## Ni₃TiSiGe (P6̄m2), at p = 2 GPa
r²SCAN results
cell parameter a: 4.133 Å
c lattice constant: 4.988 Å
mass per unit volume: 7.307 g/cm3
average distance from each atom to its closest neighbor: 2.403 Å
distance from germanium to the closest atom in its first coordination shell: 2.386 Å
distance from germanium to the furthest atom in its first coordination sphere: 2.706 Å

## ε-bismuth trioxide, uniaxially strained by +2% along [100]
r²SCAN results
strong optical absorption onset E_onset at 10 μm⁻¹: 3.559 eV
reflectivity R(λ = 589 nm): 17.37 %
real refractive index (589 nm): 2.429
imaginary refractive index (589 nm): 0.000
real refractive index (193 nm): 2.127
imaginary refractive index (193 nm): 1.493
measured: unstrained Bi2O3 (P21/c): refractive index = 2.45 (at 589 nm)

## BaPbTi2O6 (Amm2), at 20 GPa
HSE results
calculated lowest direct band-gap energy E_dir: 3.123 eV

## KVSe2 (P63/mmc)
SG4 results
formation enthalpy: -0.84 eV atom⁻¹